Calculations on the W interstitial (Wᵢ) in baddeleyite-type HfO₂ (spin magnetic moments of 1 and 0 μB in charge states +1 and 0, respectively) with HSE06 (remark: the spin is unsure; the host also self-traps holes; such energies were too low in their lab check) yield a vertical emission energy if radiative (hole capture at charge 0) of 3.56 eV and a vertical photoionization energy (hole release from charge +1) of 5.27 eV.